* W (110), bare, reaction Hf(OtBu)4 → Hf(OtBu)3* + OtBu* (Hf(OtBu)4 = tetrakis(tert-butoxo)hafnium) at a full inhibitor layer of butanal (bound by butanal → C4H7O* + ½ H2; 4.0 per nm²), 1.48 nm² slab cell, gas phase at 10 Pa: transition-state theory on rev-vdW-DF2//r2SCAN+rVV10 (remark: not checked against measurements; from a constrained structure, not a true saddle; with estimated vibrations) log10 of the surface reaction rate constant relative to the adsorbed state, k in s⁻¹, T = 250 °C -43.6
* amorphous In-Ga mixed oxide with a molar In-to-Ga ratio of 1:1, O atom (neighbours Ga at 1.86 Å (which has 3 O), Ga at 1.94 Å (5 O), In at 2.07 Å (7 O); 3.32 Å from the defect) at an O vacancy (charge 0; the missing O was bonded to 1 In and 2 Ga; nearest metals Ga at 1.6 Å, In at 1.6 Å, Ga at 2.7 Å, Ga at 3.0 Å and In at 3.2 Å): r2SCAN (remark: not checked against measurements; a learned potential made the glass; with the core hole its sign may differ) O 1s BE shift (initial state only) vs. mean O BE of the defect-free film -0.88 eV, initial-state ΔBE(O 1s) vs. the same atom without the defect -0.38 eV
* gaseous PH2(OtBu): PBE0-D3(BJ) interatomic distance between the central phosphorus atom and the hydrogen atom of the ligand 1.430 Å, interatomic distance between the central phosphorus atom and the oxygen atom of the ligand 1.629 Å, intrinsic atomic orbital partial charge on the central phosphorus 0.49 e, QTAIM atomic charge q(P) at the central atom 1.83 e
* an extra Ru atom in phosphosilicate glass with one P to eight Si, charge 0, mean over cells' lowest sites: HSE06 on r2SCAN geometries (remark: not checked against measurements; the glass is a bond-switching model) solution energy relative to a free ruthenium atom -1.47 eV
* rearranged form of amorphous SiO2 with F, one impact of a neutral 25 eV Ar atom, incident along the normal, on a line that passes 0.81 Å from F at the top and 1.47 Å from Si 1.3 Å below the top, slab at 0 K, depths below the host's highest atom, negative above it: r2SCAN molecular dynamics (remark: the total energy wasn't well conserved; one trajectory, not a mean; a learned potential made the glass) projectile's kinetic energy 1.2 fs into the simulation 25.01 eV, projectile's kinetic energy 7.1 fs into the simulation 24.86 eV, projectile's kinetic energy 13.1 fs into the simulation 23.25 eV, projectile's kinetic energy 19.6 fs into the simulation 15.26 eV, projectile's kinetic energy 21.1 fs into the simulation 13.17 eV, projectile's kinetic energy 27.9 fs into the simulation 9.76 eV
* amorphous In2O3, mean spectrum of 8 random O atoms, defect-free, quenched sample 4, 1 eV broadening, energy scale calibrated to ZnO's measured peak: r2SCAN with a full core hole (remark: such values missed their lab check; a learned potential made the glass) oxygen K-edge photoabsorption onset (defined by σ reaching 0.25 Mb) 531.62 eV, spectral centroid E$_{c}$ of the oxygen K-edge absorption in the range 528 to 548 eV 538.23 eV, O K-edge XANES peak energy (peak 1 of 2) 533.5 eV, energy of the 2nd of 2 maxima in the oxygen K-edge X-ray absorption spectrum 538.0 eV
* aqueous conversion of [Zn(SO3)(H2O)5] (octahedral, singlet, ligand bound by 1 O) to [Zn(SO3)(H2O)4] (octahedral, singlet, ligand bound by 2 O), balanced by liquid water; ligand, in any protonation state: sulfite: ωB97M-V/SMD//B3LYP-D4 with no outer waters (remark: not checked against measurements) Gibbs energy change under standard-state conditions at 25 °C -2.0 kJ mol⁻¹
* reaction IrO(Cp)* → IrO* + (Cp)* on Ir(211): rev-vdW-DF2 (remark: this method puts whole depositions too far uphill) reaction energy with each species adsorbed separately -1.02 eV
* aqueous species ZrF$_{7}$³⁻, capped octahedral, singlet: B3LYP-D4/C-PCM with 12 explicit outer waters mean bond length ⟨Zr–F⟩ 2.091 Å, number of hydrogen bonds donated to outer-sphere water molecules 0.00, n$_{HB}$ accepted from outer-shell waters 11
* single Cu adatom at a B-type step on Cu(111) with 50% Co in the edge row, at every other site: transition-state theory on RPBE with PBEsol's prefactor (remark: the same calculation in r2SCAN+rVV10 missed its lab check on barriers; the added element's arrangement is assumed; the prefactor is assumed, and may be tenfold off) rate constant k(25 °C) per path for descent of the step by the exchange mechanism 7.3e+09 s⁻¹, rate constant k(100 °C) per path for descent of the step by the exchange mechanism 2.3e+10 s⁻¹, rate constant k(250 °C) per path for descent of the step by the exchange mechanism 8.3e+10 s⁻¹
* SiH-covered Si-terminated ZrSi$_{2}$(021) (c < a < b setting), in-plane cell area 0.92 nm²: optB88-vdW//rev-vdW-DF2 (remark: not checked against measurements; lies above a mixture of thinner and denser layers in rev-vdW-DF2) mean reaction energy per adsorbate for forming the adlayer from SiH$_{4}$(g) and H$_{2}$(g), at 4.4 nm⁻² -0.42 eV
* SiH3Cl adsorbed on bare RuAl(110), coverage 1.00 per nm², intact: r2SCAN+rVV10 (remark: at best metastable, as a reacted form is lower in r2SCAN+rVV10) closest bonding distance of adsorbate Cl to surface Ru 2.59 Å, maximum change in Si–Cl bond length upon adsorption 0.036 Å, maximum change in Si–H bond length upon adsorption 0.004 Å